According to rev-vdW-DF2, a bilayer of α-In2Se3-type Ga2Se3 (fourfold side down) in AbBcA CbBaC stacking (sites lettered from the bottom, anions in capitals) (remark: not checked against measurements; rough, as the gap is nearly or fully closed; sensitive to the choice of valence shells) has an energy relative to AbBcA BaAcB stacking of 0.55 meV per unit cell and an interlayer spacing between the facing atomic planes of 3.158 Å.
At the rev-vdW-DF2 level, a bilayer of α-In2Se3 (fourfold side down) midway between AbBcA BaAcB and AbBcA CbBaC stacking (sites lettered from the bottom, anions in capitals) (remark: not checked against measurements; rough, as the gap is nearly or fully closed; a layer's own planes slip at some shifts, so it may keep its form only by symmetry; sensitive to the choice of valence shells) shows an energy relative to AbBcA BaAcB stacking of 21.31 meV per unit cell and an interlayer spacing between the facing atomic planes of 3.113 Å.